We ran r²SCAN on an O atom (bonded to 3 Ga; 2.46 Å from the defect) at interstitial H (charge -1; as a hydroxyl; nearest metals Ga at 2.3 Å, Ga at 2.4 Å, Ga at 2.6 Å, Ga at 3.0 Å and In at 3.3 Å) in amorphous InGaO_x (In/Ga = 1/2) (remark: not checked against measurements; a learned potential made the glass; metals trap two of the electrons, and in HSE06 such forms are almost never as stable as charge +1; without the cell's charged background, about 0.2 eV higher per unit of positive charge; with the core hole its sign may differ) and found that its initial-state O 1s binding energy relative to the average for oxygen in the defect-free film is 0.12 eV and its initial-state oxygen 1s core-electron binding energy minus that of the same atom without the defect is -0.08 eV. We ran LDA on antipolar orthorhombic (Pbca) HfO2 with Sc on 6.25% of the cation sites and compensating vacancies on 1.56% of the O sites (clamped to the polar phase's (111) plane at +2% biaxial strain, in its own lowest orientation, one quasi-random Hf30Sc2O63 cell) (remark: not checked against measurements) and found that its smallest pseudocubic lattice constant is 5.005 angstrom, its pseudocubic lattice parameter bpc, with apc ≤ bpc ≤ cpc is 5.041 angstrom and its longest edge of the pseudocubic cell is 5.223 angstrom. We ran r2SCAN + T-matrix on Ca on C's site in 4H-SiC (P63mc) (4H polytype, hexagonal (h) C site, charge -1, 1 unpaired electron, Ca relaxed off the site) (remark: not checked against measurements; the defect's scattering is probably a little low; a charged defect's resonance can depend on the cell's size; leaves out scattering by the defect's spin or reorientation; rough, as an atom is too loosely held to be harmonic; its structure depends on the supercell's size) and found that its first (lowest) phonon-scattering resonance frequency, from phase shifts, whether sharp or broad is 2.0 THz. We ran transition-state theory on RPBE with PBEsol's prefactor on a Zr adatom on W(211) (remark: the same calculation in r2SCAN+rVV10 missed its lab check on barriers) and found that its rate constant k_hop(25 °C) per path, easiest direction is 2900 s⁻¹, its rate constant k_hop(100 °C) per path, easiest direction is 190000 s⁻¹, its rate constant k_hop(250 °C) per path, easiest direction is 2.1e+07 s⁻¹ and its rate constant k_hop(400 °C) per path, easiest direction is 2.9e+08 s⁻¹. We ran r²SCAN on TiAl (P4/mmm) (L10 structure, in compression along [001], other stresses relaxed) (remark: past the first instability in r2SCAN) and found that its true stress in compression at 12% strain is 9.73 GPa and its true stress in compression at 14% strain is 9.36 GPa. When an In atom (bonded to 6 O; 3.93 Å from the defect) at an O vacancy with one H 4.0 Å away (charge +1; as H on metal; the missing O was bonded to 1 In and 2 Zn; the metals nearest to the vacant site are Zn at 1.8 Å, In at 2.2 Å, Zn at 2.3 Å, In at 2.8 Å and Ga at 3.1 Å) in amorphous InGaZnO4 (cooled at 270 K/ps) is calculated with r²SCAN (remark: such values missed their lab check, which had only other elements; a learned potential made the glass; includes a lasting rearrangement of the glass), the ¹¹⁵In quadrupole coupling C_Q (eQV_zz/h) is -213 MHz and the ηQ is 0.59. We ran rev-vdW-DF2//r2SCAN+rVV10 on the etch step (*Si)(*SiH)2Si• + Br2(g) → (*Si)(*SiH)2SiBr + Br(g) (the dangling bond taking Br from Br2) on (110) surface of silicon with every outermost atom terminated by a single hydrogen atom (simulation box with 1.25 nm² in-plane area) (remark: not checked against measurements) and found that its energy required to desorb the volatile reaction product is 0.62 eV. We ran G0W0@ωB97X-D3(BJ)//ωB97X-D3(BJ) on gaseous AlCl2(OPh) (name: dichloro(phenoxo)aluminium) (remark: not checked against measurements) and found that its binding energy of occupied level 8, counted from the highest, with levels of like energy grouped is 13.9 eV, its binding energy of occupied level 9, counted from the highest, with levels of like energy grouped is 14.5 eV, its binding energy of occupied level 10, counted from the highest, with levels of like energy grouped is 14.7 eV, its binding energy of occupied level 11, counted from the highest, with levels of like energy grouped is 14.8 eV, its binding energy of occupied level 12, counted from the highest, with levels of like energy grouped is 15.3 eV and its binding energy of occupied level 13, counted from the highest, with levels of like energy grouped is 15.8 eV.